formula & space group & system & method & remark & result \\
\hline
tetragonal Zr$_{2}$SiGeO$_{8}$ & I$\bar{4}$ & O$_\text{i}$[0] defect, supercell size: 24 atoms & DFT (PBEsol) & - & largest shift of a host atom 0.966 Å \\
WGeSi & Amm2 & Bi substituting for Ge (next to 5 Ge and 5 W), 1 in 8 & vdW-DF-cx & doubtful: it includes the strain energy of another functional's geometry & substitution energy 2.83 eV \\
orthorhombic AgLiS & Cmcm & (1 0 0) facet, thickness t = 4.5 Å & PBE+D3 & - & ionization potential 5.45 eV \\
orthorhombic ZrTiNbN$_{3}$ & Imm2 & - & PET-OMAD-S (machine-learned potential) & - & bulk modulus 262 GPa \\